DFT results

compound	space group	theory	result
AlNZr₂ MAX phase	-	PBEsol	bulk resistivity at room temperature 23 uOhm cm
tetragonal NVW	P4/nmm	PET-OMAD-S (machine-learned potential)	wavenumber of the lowest-lying optical phonon at the Brillouin zone centre (negative if imaginary) 112.4 cm^-1
cubic K₃Sb	-	PBEsol	effective mass of electrons 0.12 mₑ
hexagonal W	P6/mmm	revPBE	density of states within about 0.2 eV of the Fermi energy 1.266 states/eV per atom; mean magnitude of the group velocity on the Fermi surface 3.765 10⁵ m/s